DFT results

Crystal & Case & Functional & Remark & Result \\
\hline
monolayer SnSiSeTe in the SnS structure (Si, Te above, Sn, Se below) & initialized with a polar distortion and relaxed & r2SCAN & not checked against measurements; another form is lower than the polar one & valence-band maximum (VBM) vs. vacuum above the slab -4.514 eV; E$_{CBM}$ − E$_{vac}$ (top side) -3.835 eV \\
6-layer stack of WSe$_2$ in AbA BcB AbA BcB CaC BcB stacking & bottom-up stacking notation, uppercase anions & LDA & not checked against measurements & valence-band maximum (VBM) vs. vacuum above the slab -5.046 eV; E$_{CBM}$ − E$_{vac}$ (top side) -4.111 eV \\
an α-In2Se3-type monolayer of In2S2Se (S-In-S-In-Se from the bottom) & relaxed from a polar start, fourfold metal below and sixfold above & r2SCAN+rVV10 & not checked against measurements; another form is lower than the polar one & E$_{VBM}$(Γ) − E$_{vac}$ (top side) -6.608 eV; conduction band edge at Γ with respect to the vacuum level above the slab -5.712 eV \\
SnS-type monolayer of Sn$_2$STe (Sn and S above, Sn and Te below) & initialized with a polar distortion and relaxed & PBEsol & not checked against measurements & valence-band maximum (VBM) vs. vacuum above the slab -4.099 eV; E$_{CBM}$ − E$_{vac}$ (top side) -3.418 eV \\
AbC AcB-stacked SnSSe on SnS$_2$, with SnSSe ordered Se-Sn-S from the bottom & stacking notation starts at the bottom, capitals mark anions, common in-plane lattice imposed on the layers & HSE06 on r2SCAN+rVV10 geometries & not checked against measurements & E$_{VBM}$(Γ) − E$_{vac}$ (top side) -6.778 eV; layer 1 contribution to the VBM (layers counted from the bottom) 0.00 %; layer 2 contribution to the VBM (layers counted from the bottom) 100 %; M-point conduction-band minimum (CBM) measured from the upper-surface vacuum level -5.336 eV; fraction of the CBM probability density in layer 1 from the bottom 72 %; fraction of the CBM probability density in layer 2 from the bottom 28 % \\
bilayer of H-MoSTe (S-Mo-Te from the bottom) in AbA CaC stacking & bottom-up stacking notation, uppercase anions & optB86b-vdW & not checked against measurements; rough, as the gap is nearly or fully closed & valence-band maximum (VBM) vs. vacuum above the slab -3.483 eV; E$_{CBM}$ − E$_{vac}$ (top side) -3.480 eV \\
AbC AbC-stacked PtSSe/SnS$_2$ heterobilayer with PtSSe on top, ordered Se-Pt-S from the bottom & stacking notation starts at the bottom, capitals mark anions, common in-plane lattice imposed on the layers & rev-vdW-DF2 & not checked against measurements & valence-band maximum (VBM) vs. vacuum above the slab -6.537 eV; E$_{CBM}$ − E$_{vac}$ (top side) -6.147 eV \\
a bilayer of α-In2Se3-type In2S3 (fourfold side down) on α-In2Se3-type In2S3 (fourfold side up) in AcBbA BcCaB stacking & at -2% biaxial strain, sites lettered from the bottom, anions in capitals & r2SCAN+rVV10 & not checked against measurements; a layer's own planes slip at some shifts, so it may keep its form only by symmetry & VBM energy at 0.12 of the Γ→M path referenced to the vacuum level above -7.286 eV; layer 1 contribution to the VBM (layers counted from the bottom) 100 %; layer 2 contribution to the VBM (layers counted from the bottom) 0.00 %; conduction band edge at Γ with respect to the vacuum level above the slab -5.865 eV; fraction of the CBM probability density in layer 1 from the bottom 48 %; fraction of the CBM probability density in layer 2 from the bottom 52 % \\
AbA BcB-stacked Janus bilayer WSSe (S-W-Se/Se-W-S) & out-of-plane pressure of 2 GPa, stacking labeled bottom to top, anions in uppercase & optB86b-vdW & not checked against measurements & valence-band maximum (VBM) vs. vacuum above the slab -5.784 eV; E$_{CBM}$ − E$_{vac}$ (top side) -4.433 eV \\
6-layer WS$_2$ in the AbA CaC AbA BcB CaC AbA stacking sequence & bottom-up stacking notation, uppercase anions & rev-vdW-DF2 with spin-orbit coupling & not checked against measurements & E$_{VBM}$(Γ) − E$_{vac}$ (top side) -5.447 eV; layer 1 contribution to the VBM (layers counted from the bottom) 0.00 %; layer 2 contribution to the VBM (layers counted from the bottom) 2 %; layer 3 contribution to the VBM (layers counted from the bottom) 9 %; layer 4 contribution to the VBM (layers counted from the bottom) 29 %; layer 5 contribution to the VBM (layers counted from the bottom) 44 % \\
AbA BcB-stacked Janus bilayer MoSSe (S-Mo-Se/Se-Mo-S) & out-of-plane pressure of 2 GPa, stacking labeled bottom to top, anions in uppercase & HSE06 on r2SCAN+rVV10 geometries & not checked against measurements & E$_{VBM}$(Γ) − E$_{vac}$ (top side) -6.210 eV; layer 1 contribution to the VBM (layers counted from the bottom) 45 %; layer 2 contribution to the VBM (layers counted from the bottom) 55 %; conduction band edge at K with respect to the vacuum level above the slab -4.489 eV; fraction of the CBM probability density in layer 1 from the bottom 100 %; fraction of the CBM probability density in layer 2 from the bottom 0.00 % \\
3-layer stack of α-In2Se3-type Ga2Se3 (fourfold side up) in AcBbA BaCcB CbAaC stacking & bottom-up stacking notation, uppercase anions & r2SCAN+rVV10 & not checked against measurements; rough, as the gap is nearly or fully closed & VBM energy at 0.32 of the Γ→M path referenced to the vacuum level above -3.689 eV; layer 1 contribution to the VBM (layers counted from the bottom) 100 %; layer 2 contribution to the VBM (layers counted from the bottom) 0.00 %; layer 3 contribution to the VBM (layers counted from the bottom) 0.00 %; M-point conduction-band minimum (CBM) measured from the upper-surface vacuum level -3.678 eV; fraction of the CBM probability density in layer 1 from the bottom 0.00 % \\
4L GaS (AbbA BccB CbbC AccA stacking) & bottom-up stacking notation, uppercase anions & rev-vdW-DF2 & not checked against measurements & valence-band maximum (VBM) vs. vacuum above the slab -5.905 eV; E$_{CBM}$ − E$_{vac}$ (top side) -4.164 eV \\
an antiparallel bilayer of GaSe-type AlSe on GaSe in AbbA BaaB stacking & sites lettered from the bottom, anions in capitals, strained to a common lattice & rev-vdW-DF2 & not checked against measurements & valence-band maximum (VBM) vs. vacuum above the slab -5.719 eV; E$_{CBM}$ − E$_{vac}$ (top side) -4.075 eV \\
1L Al$_2$S$_2$Se (α-In$_2$Se$_3$ prototype, bottom→top S-Al-S-Al-Se) & reversed form, fourfold metal above, in the cell of the polar form with fourfold metal below & r2SCAN+rVV10 & not checked against measurements & valence band maximum at the K point with respect to the top-surface vacuum level -5.477 eV; M-point conduction-band minimum (CBM) measured from the upper-surface vacuum level -2.660 eV \\
bilayer of α-In2Se3-type In2Te3 (fourfold side down) in AbBcA BaAcB stacking & bottom-up stacking notation, uppercase anions & r2SCAN+rVV10 & not checked against measurements; rough, as the gap is nearly or fully closed; a layer's own planes slip at some shifts, so it may keep its form only by symmetry & VBM energy at 0.29 of the Γ→M path referenced to the vacuum level above -5.794 eV; layer 1 contribution to the VBM (layers counted from the bottom) 0.00 %; layer 2 contribution to the VBM (layers counted from the bottom) 100 %; M-point conduction-band minimum (CBM) measured from the upper-surface vacuum level -5.649 eV; fraction of the CBM probability density in layer 1 from the bottom 92 %; fraction of the CBM probability density in layer 2 from the bottom 8 % \\